Calculated properties

- hydroxylated anatase TiO2(001) slab with 4.7 terminally bound OH per nm² of surface, surface Ti atom (bonded to 6 O; 1.5 Å below the adsorbate-free surface's top heavy atom; Ti-O 1.83 to 2.18 Å) beside intact adsorbed ZrCl4, adsorption density 0.78 nm⁻²: r2SCAN on r2SCAN+rVV10 geometries (remark: the real surface's full reconstruction is left out; less sure, as electrons probably drifted into a level that the hole pulls down) final-state Bader charge of Ti, including the core-hole charge 2.10 e
- B1-phase GaN with Mg occupying 4.17% and Ta occupying 2.08% of cation sites, stress-free, Ga45Mg2TaN48 SQS supercell, one configuration: r2SCAN+rVV10 (remark: not checked against measurements) unit-cell parameter a 4.222 Å
- reaction Ni(dmap)2* → Ni(dmap)* + dmap* on Ni/Si-terminated NiSi(111) precovered with 3.9 CH3 per nm², 1.54 nm² cell, dmap: 1-dimethylamino-2-propoxide: harmonic transition-state theory on RPBE//rev-vdW-DF2 (remark: a bond is so stretched that an adsorbate may be little more than its pieces; the barrier may be far too high, as the path may not begin at the reactant's lowest pose; the saddle has no imaginary mode on a rigid slab; the layer rearranges into a higher form than its reference, and a lower one may exist; DFT didn't follow the whole path; may be too fast, as any rise to the separated fragments isn't counted) log10 of the forward rate coefficient in s⁻¹ at 200 °C -10.8, log10 of the forward rate coefficient in s⁻¹ at 300 °C -6.8, log10 of the forward rate coefficient in s⁻¹ at 400 °C -4.0
- (2×1)-reconstructed Si(100) surface with each dimer atom capped by a single H, band of the rock of CH2 bonded to C and Si (mixed with the rock of CH2 bonded to two C; one mode per cell) at the reacting site after the step Si-H* + Si(nPr)Cl3 → Si-Si(nPr)Cl2* + HCl, supercell cross-section 1.2 nm²: rev-vdW-DF2 (remark: not checked against measurements; the product may have lower forms) infrared intensity per cell for polarization perpendicular to the surface 10 km/mol
- amorphous In2O3, O atom (neighbours In at 2.07 Å (which has 4 O), In at 2.14 Å (5 O), In at 2.19 Å (6 O), In at 2.25 Å (5 O); 2.76 Å from the defect) at interstitial H (charge -1; as H on metal; nearest metals In at 1.9 Å, In at 2.8 Å, In at 2.8 Å, In at 3.1 Å and In at 3.5 Å): HSE06 ΔSCF on r2SCAN geometries (remark: not checked against measurements; a learned potential made the glass; usually not the lowest form at this charge; without the cell's charged background, about 0.2 eV higher per unit of positive charge) O 1s binding energy relative to the average for oxygen in the defect-free film 0.35 eV
- monoclinic-phase (001) HfO2 on top of a-SiO2, O atom (bonded to 4 Hf at 2.12 to 2.31 Å; 2.5 Å from the defect's centre; 5.2 Å into the monoclinic HfO2 from the interface) at an O vacancy (charge 0; 5.9 Å into the monoclinic HfO2 from the interface) in a stack: HSE06 (remark: one small model of the interface) ground-state intrinsic atomic orbital (IAO) charge on the oxygen atom -0.77 e
- a-As2Se3, reaction Se-Se + H2 → Se-H + H-Se of one molecule with one Se-Se bond, bond length 2.37 Å at one typical site, Se under attack bonded to 1 Se and 1 As, leaving Se to 1 Se and 1 As, inclined 101° to the bond: r2SCAN+rVV10 (remark: this method missed its lab check on reaction energies; a learned potential made the glass) ΔGr (T = 25 °C, pi = 1 bar for every gas) 0.49 eV, ΔGr (T = 400 °C, pi = 1 bar for every gas) 0.91 eV, ΔGr (T = 900 °C, pi = 1 bar for every gas) 1.45 eV
- alpha-Al2O3, complex formed by the hydrogen interstitial and substitutional yttrium on the aluminum site (H_i–Y_Al), charge 0, spin 1/2, about C1 symmetry, nucleus: O with 3 Al at 1.87 to 1.94 Å, 1 H at 2.03 Å and 1 Y at 2.29 Å, 2.03 Å from the atom with the most spin: HSE06 (remark: this charge is never the stable one) PAW-sphere p spin population of the atom 0.054 electrons
- (0001) face of beta-Si3N4 carrying 6.0 NH2 sites and 6.0 NH sites per nm², band of the scissor of NH2 bonded to Hf and Si (mixed with the scissor of NH2 bonded to Hf; scissor of NH2 bonded to Si; 2 modes per cell) at the reacting site after the step N-HfCl(NH2)2* + NH3 → N-Hf(NH2)3* + HCl (earlier: HfCl4 binds at N-H and loses Cl as HCl, then NH3 replaces the grafted group's Cl with NH2, releasing HCl (twice)), supercell cross-section 1.5 nm²: r2SCAN+rVV10 (remark: not checked against measurements; the product may have lower forms) infrared intensity per cell for polarization perpendicular to the surface 0.4 km/mol
- β-Ga2O3, complex formed by interstitial oxygen and substitutional sulfur on the oxygen site (O_i–S_O), charge 0, at a 3-fold site of O, Cs symmetry, atom: the defect's O, with 1 S, 2 Ga and 3 O as neighbours: r²SCAN highest local vibrational mode (LVM) frequency with only this atom allowed to move 888 cm⁻¹, single-atom vibrational frequency along the axis of intermediate stiffness with all other atoms frozen 545 cm⁻¹, Einstein wavenumber along the softest principal axis (all other atoms fixed) 357 cm⁻¹
- reaction Rh(cyclo[CCHCHCHCH])* → Rh* + cyclo[CCHCHCHCH]* on Si-terminated MnP-type RhSi(011) (axes b < a < c) precovered with 15.2 Si per nm², cell cross-section 1.58 nm^2: rev-vdW-DF2 (remark: this method missed its lab check on clean surfaces' barriers; the surface itself rearranges; an adsorbed state may be short-lived; the saddle has no imaginary mode on a rigid slab) energy barrier for the surface reaction from the adsorbed initial state 1.24 eV
- amorphous In-Ga-O with In:Ga = 1:1, O atom (bonded to 1 In and 2 Ga at 1.81 to 2.13 Å), quenched, defect-free, sample ID 8: r2SCAN with semicore states (remark: such values missed their lab check; a learned potential made the glass) NQCC C_Q for ¹⁷O 5.96 MHz
- amorphous In-Zn-O with In:Zn = 1:5, O atom (bonded to 2 In and 2 Zn; 2.94 Å from the defect) at an O vacancy (charge 0; the missing O was bonded to 2 In and 2 Zn; nearest metals In at 1.5 Å, Zn at 2.0 Å, In at 2.5 Å, Zn at 2.5 Å and Zn at 3.3 Å): r²SCAN (remark: not checked against measurements; a learned potential made the glass; includes a lasting rearrangement of the glass; with the core hole its sign may differ) ΔEB(O 1s, initial state) with respect to the pristine-film O average -0.12 eV, initial-state O 1s core-level binding energy shift relative to the same atom in the defect-free structure 0.14 eV
- reaction Al(C2H5)2(Cp)* → Al(C2H5)(Cp)* + C2H5* on Al-terminated RuAl(100): harmonic transition-state theory on rev-vdW-DF2 (remark: this method missed its lab check on barriers; an adsorbate's ring lies on the surface, and has nearly left its metal) log10 of the forward rate coefficient in s⁻¹ at 200 °C 4.6, log10 of the forward rate coefficient in s⁻¹ at 300 °C 6.1, log10 of the forward rate coefficient in s⁻¹ at 400 °C 7.1
- a 3-atom Fe cluster on α-cristobalite SiO2(101) with 4.9 single silanols per nm², lowest form found, unreacted with the surface: r2SCAN+rVV10 (remark: this method missed its lab check; may include a change of the surface itself; rests on an intact structure that is metastable against reacting with the surface) single-atom removal energy, referenced to an isolated adatom on the surface 1.99 eV
- OsAl intermetallic (space group Pm-3m, No. 221), substitutional ruthenium on the osmium site (Ru_Os): PBEsol on r2SCAN geometries (remark: not checked against measurements) heat of solution of ruthenium (references: bulk Ru and bulk Os) -0.54 eV
- Y/V co-doped orthorhombic Pbcn HfO2 with 3.12% Y and 3.12% V on the cation sites, stress-free, Hf30YVO64 SQS supercell, one configuration: r2SCAN+rVV10 average effective coordination number of Y 5.8, mean bond length of yttrium atoms 2.222 Å, average effective coordination number of Hf 5.8, mean bond length of hafnium atoms 2.078 Å, average effective coordination number of V 4.9, mean bond length of vanadium atoms 1.847 Å
- zinc-blende GaP (space group F-43m), Si on Ga's site next to a vacancy of Ga, charge -1, spin 1/2, about C1 symmetry, nucleus: P with 3 Ga at 2.35 Å, with the most spin: r2SCAN on HSE06 geometries site spin magnetisation (Voronoi-cell integration) 0.561 electrons
- wurtzite GaN (space group P6_3mc, No. 186), complex formed by substitutional germanium on the gallium site and substitutional cadmium on the gallium site (Ge_Ga–Cd_Ga), charge +1, spin 1/2, about C1 symmetry, nucleus: Ga with 4 N at 1.92 to 1.97 Å, 1.94 Å from the atom with the most spin: PBEsol on HSE06 geometries (remark: the isotropic part lacks core polarization) isotropic hf interaction constant a of ⁶⁹Ga -45.3 MHz, anisotropic part (A∥ − a_iso)/2 of the ⁶⁹Ga hyperfine interaction 1.60 MHz
- gas-phase oxidative addition Ru(cymene) + HF → RuH(cymene)F, cymene: p-cymene: r2SCAN-D4//ωB97X-D3(BJ) (ωB97X-V for some structures) (remark: the same calculation in ωB97M-V missed its lab check on activation energies) transition-state enthalpy relative to the separated reactants at 298 K for the triplet pathway -13.6 kJ/mol
- monoclinic HfO2 (space group P21/c), Be on Hf's site, charge 0, atom: Hf with 7 O at 2.03 to 2.27 Å and 1 Be at 2.78 Å, 2.8 Å from the defect: HSE06 ΔSCF on r2SCAN geometries (remark: such values missed their lab check, which had only other elements; metastable, as the same atoms form a lower defect; the frozen core may make Hf's shifts 10 to 20% too large) Hf 4f core-level binding energy shift from the defect-free crystal -0.04 eV
- tantalum nitride Ta2N (space group P-31m, No. 162), Be dissolved, Δμi ≤ 0 and vacancy E_f ≥ 0 as the only bounds on the rich limits, no limits from other compounds: optB86b-vdW on r2SCAN geometries (remark: not checked against measurements) activation energy for interstitial diffusion at equilibrium under Ta-rich conditions, referenced to the most stable site 3.50 eV, activation energy for interstitial diffusion at equilibrium under N-rich conditions, referenced to the most stable site 3.70 eV
- wurtzite AlN(0001) capacitor with shorted TaC(110) electrodes, 8-cation-layer monodomain film, abrupt interfaces, NaCl-type TaC strained to match: r2SCAN+rVV10 (remark: the same calculation in HSE06 missed its lab check; an electrode reconstructed) n-type SBH (polarization away from the interface) 2.68 eV, conduction-band offset from the electrode Fermi level (P toward the interface) 2.58 eV, hole barrier height for polarization directed away from the interface 2.24 eV, depth of the valence-band maximum below the electrode Fermi level (P toward the interface) 2.34 eV
- La2O3 (0001) (hexagonal, hydroxylated, 10.0 OH/nm²), reaction O-H* + La(iPrCp)3 → O-La(iPrCp)2* + iPrCpH (first ligand exchange), periodic surface cell, 1.20 nm²: RPBE//r2SCAN+rVV10 (remark: r2SCAN+rVV10 missed its lab check on barriers; a higher saddle may lie on the way; crowded by its periodic images) activation energy from the adsorbed state 0.61 eV, relative energy of the transition state (zero = separated reactants) 1.62 eV, activation energy of the reverse reaction starting from the adsorbed products 0.42 eV
- amorphous InGaZnO4 with a low mass density of 5.53 g cm⁻³, In atom (bonded to 4 O; to 5 O without the defect; 2.51 Å from the defect) at an O vacancy with one H 2.5 Å away (charge -1; as H on metal; the missing O was bonded to 4 In; the metals nearest to the vacant site are In at 1.9 Å, In at 2.0 Å, In at 2.5 Å, In at 2.7 Å and Ga at 3.6 Å): r²SCAN (remark: such values missed their lab check, which had only other elements; a learned potential made the glass; metals trap two of the electrons, and in HSE06 such forms are almost never as stable as charge +1; includes a lasting rearrangement of the glass) indium-115 quadrupolar coupling C_Q 274 MHz, η (EFG) 0.31
- transition state of the gas-phase oxidative addition Ir(acac)(CO)2 + PH3 → IrH(acac)(PH2)(CO)2, singlet path; acac: acetylacetonate: ωB97X-D3(BJ) distance between the P and H atoms of the bond being broken 1.61 Å, Mayer bond order of the scissile phosphorus–hydrogen bond 0.65, forming Ir–P bond length 2.61 Å, Mayer bond order of the forming Ir-P bond 0.43, forming Ir–H bond length 1.74 Å, Mayer bond order of the forming Ir-H bond 0.36
- ZrSiO4 (space group I41/amd), B on O's site: r2SCAN with HSE06 band edges (remark: the carriers may be the host's own; a charge may not be stable) lowest stable charge state -3 e
- near-interface V_N, SiO2 on the polar faces of Al0.25Ga0.75N, 3.9 Å into the Al0.25Ga0.75N from interface 1, the metal face, (0001), of Al0.25Ga0.75N against SiO2, total charge +1, reaction: the N vacancy + H2 → 2 H on its cations: HISS (remark: one path at one site in one model; the H2 is bound to the site; an end point may not be fully relaxed; more than one step, with one saddle converged; the path dips below its end; not checked against measurements) activation energy of the reverse reaction 1.87 eV
- amorphous In-Ga-O with In:Ga = 3:1, In atom (bonded to 5 O; to 6 O without the defect; 2.57 Å from the defect) at an O vacancy (charge 0; the missing O was bonded to 3 In; nearest metals In at 1.6 Å, In at 2.2 Å, In at 2.6 Å, In at 2.8 Å and Ga at 3.0 Å): LAK on r2SCAN geometries (remark: such values missed their lab check, which had only other elements; a learned potential made the glass) indium-115 quadrupolar coupling C_Q 238 MHz
- the aqueous cleavage of the Zr-O bond of ZrF3-OSi(OH)3 (a cluster model of a silicate of Zr) by water, 3 further explicit waters, in pure water, hydrolysis: ωB97M-V/C-PCM//B3LYP-D4 (remark: this method missed its lab check; includes the metal's uptake of water; the metal may hold too few waters; forms with a further bridge, which can be much lower, were left out) G_rel of the reactant complex (RC) at 25 °C, with the infinitely separated reactants set to zero -113.4 kJ/mol, ΔG‡ (Zr–O cleavage, 25 °C, vs. separated reactants) -48.7 kJ/mol, Gibbs energy ΔG of the post-reactive complex relative to the reactants at infinite separation (25 °C) -76.5 kJ/mol
- Re on Mo's site in amorphous MoN, mean over sites: r²SCAN (remark: a learned potential made the glass) net Bader charge of Re 1.10 e, Bader region volume of the Re atom 13.5 Å³, local magnetic moment of Re 0 μ_B, shortest interatomic distance from Re 2.02 Å
- (10-10)-oriented AlN whose outermost Al atoms each carry one NH2 and whose outermost N atoms each carry one H, C atom (in C5H7O2, which has no bond to the surface; bonded to O and 2 C; one of 2 alike) of reacted acetylacetone (enol) (split into C5H7O2 (with no bond to the surface) and H (on N)), adsorption density 1.08 nm⁻²: PBEsol ΔSCF on r2SCAN+rVV10 geometries (remark: not checked against measurements; other products may be lower) C 1s CLS relative to the C bonded to O and 2 C in gas-phase acetylacetone (Hacac), with C–O bond 1.25 Å and C–C bonds 1.43 to 1.50 Å -2.16 eV